Calculated properties

F/a-Al2O3 at 7.2 F atoms nm⁻², Xe atom (no bond to the surface) of reacted XeF2 (split into Xe (with no bond to the surface) and 2 × F (on Al)), adsorbate coverage of 0.90 per nm²
functional: r2SCAN ΔSCF on r2SCAN+rVV10 geometries
remark: not checked against measurements; one small patch, and a learned potential made the glass; the surface is metastable, as it has a lower form; other products may be lower
Xe 3d5/2 core-level shift with respect to Xe bound to 2 F atoms in gaseous XeF2: -3.74 eV
Xe 3d5/2 initial-state shift vs. Xe bound to 2 F in XeF2(g): -3.06 eV
final-state relaxation contribution to the Xe 3d5/2 chemical shift from xenon bonded to 2 fluorine atoms in the free XeF2 molecule: -0.68 eV

Ru(0001), with a full layer of H in fcc hollows, Xe atom (no bond to the surface) of reacted XeF2 (split into Xe (with no bond to the surface), F (on Ru) and HF (with H from the slab, with no bond to the surface)), coverage 0.99 per nm²
functional: RPBE ΔSCF on r2SCAN+rVV10 geometries
remark: not checked against measurements; other products may be lower
ΔEB(Xe 3d5/2) relative to Xe bound to 2 F in XeF2(g), with the adsorbate-free work function φ added to the Fermi-referenced EB: -4.80 eV

bare Si(100) slab with p(2×2) dimer buckling, Xe atom (no bond to the surface) of reacted XeF2 (split into Xe (with no bond to the surface) and 2 × F (on Si)), adsorbate coverage of 0.85 per nm²
functional: HSE06 ΔSCF on r2SCAN+rVV10 geometries
remark: not checked against measurements; other products may be lower
Xe 3d5/2 core-level shift with respect to Xe bound to 2 F atoms in gaseous XeF2: -4.48 eV

AlN(0001), with NH2 on three in four of the top Al atoms and NH3 on the rest, Xe atom (no bond to the surface) of reacted XeF2 (split into Xe (with no bond to the surface), F (with no bond to the surface) and F (on Al)), coverage 1.00 per nm²
functional: r2SCAN ΔSCF on r2SCAN+rVV10 geometries
remark: not checked against measurements; the slab has an unscreened polarization field; other products may be lower
Xe 3d5/2 core-level shift with respect to Xe bound to 2 F atoms in gaseous XeF2: -4.97 eV
Xe 3d5/2 initial-state shift vs. Xe bound to 2 F in XeF2(g): -4.11 eV
final-state relaxation contribution to the Xe 3d5/2 chemical shift from xenon bonded to 2 fluorine atoms in the free XeF2 molecule: -0.86 eV